## Co on ZnO(0001)
r2SCAN meta-GGA results
interface energy: 1.92 J/m²

## V3Ir on InAlAs2(110)
r2SCAN meta-GGA results
interface energy: 1.35 J/m²

## Rh3Se8 deposited on 6H-SiC (0001)
r2SCAN meta-GGA results
interface energy: 1.31 J/m²

## TaN deposited on AlAs (001)
r2SCAN meta-GGA results
interface energy: 0.21 J/m²

## TaN deposited on CdTe (110)
r2SCAN meta-GGA results
interface energy: 0.44 J/m²

## Lu3Si5 deposited on AlGaN2 (0001)
r2SCAN meta-GGA results
interface energy: 0.20 J/m²

## ZrFe2 on 6H-SiC(000-1)
r2SCAN meta-GGA results
interface energy: 0.66 J/m²

## TaN deposited on In2AsP (001)
r2SCAN meta-GGA results
interface energy: 0.95 J/m²

## TaN on O-terminated diamond(110)
r2SCAN meta-GGA results
interface energy: -3.77 J/m²

## ZrGa deposited on InGaAs2 (001)
r2SCAN meta-GGA results
interface energy: -0.64 J/m²

## LuB2 deposited on AlGaN2 (0001)
r2SCAN meta-GGA results
interface energy: -0.49 J/m²

## ErPt3 on ZnO(000-1)
r2SCAN meta-GGA results
interface energy: -0.49 J/m²

## HfMo2 on AlGaN2(0001)
r2SCAN meta-GGA results
interface energy: 0.16 J/m²

## Hf5Sn3 on Ga2AsSb(110)
r2SCAN meta-GGA results
interface energy: 0.32 J/m²

## NbN deposited on ZnO (0001)
r2SCAN meta-GGA results
interface energy: -1.47 J/m²

## YRh5 deposited on InP (100)
r2SCAN meta-GGA results
interface energy: -1.39 J/m²